CaS2O6, Sc substituting for Ca in a sheet, site fraction 1/4
functional: r2SCAN meta-GGA
energy of substitution: 2.19 eV

Zr3S2Se4, two-dimensional structure
functional: rev-vdW-DF2
E_vac − E_VBM: 6.03 eV

monazite-type strontium selenate(001) slab, 6.9 Å thick
functional: HSE06 hybrid DFT
E_vac − E_VBM: 8.70 eV

Ti2NbPd (space group No. 123), neutral Nb antisite on the Ti site, 32-atom supercell, elemental reference states
functional: r2SCAN meta-GGA
energy of formation: 0.34 eV

Zr3Ge2SiN8 (space group No. 44), In substituting for Zr (6-fold site), site fraction 1/6
functional: HSE03
theoretical highest occupied to lowest unoccupied eigenvalue gap: 0.000 eV

minium (red lead), Fe substituting for Pb (3-fold site), site fraction 1/12
functional: vdW-DF-cx
remark: doubtful: it includes the strain energy of another functional's geometry
energy of substitution: 0.99 eV

rhombohedral lanthanum ferrite
functional: HSEsol
net spin moment: 1.00 Bohr magnetons per atom
expt.: LaFeO3 (orthorhombic perovskite, Pnma): saturation moment per atom = 0.0088 μB (single crystal, in a saturating field, weak ferromagnetic moment of canted antiferromagnet, bulk)

PdNi3(010) slab (space group No. 12), 6.4 Å thick
functional: HSE06 hybrid DFT
remark: doubtful: the cells may be in different spin or electronic states, so their differences needn't come from the stated change
net spin moment: 0.79 Bohr magnetons per atom